Calculated properties

According to r²SCAN, diffusion of the Zr_Ge-v_Ge complex in GeO2 (P4_2/mnm) (rutile, net charge -4) has a barrier to migration in the [1 1 0] direction of 3.17 eV, a highest saddle-point energy for solute jumps of 3.12 eV and an upper bound for the barrier height of long-range 3-D migration of 3.25 eV.

At the r²SCAN level, the type-II clathrate Ge (111) surface (outermost layer 6 Ge, subsurface 3 Ge, from the bulk band edges) shows an E_vac − E_VBM of 5.33 eV. As measured, Ge (phase not stated) has an ionisation energy of 4.8 eV (single crystal, (111) face, cleaved surface, cube-law extrapolated threshold, photoelectric yield threshold).